PBE gives Mg substituting for Si (site 9 of 11) in GeSi11 (space group P3m1) (1 in 44) (remark: doubtful) a substitution energy of 1.84 eV.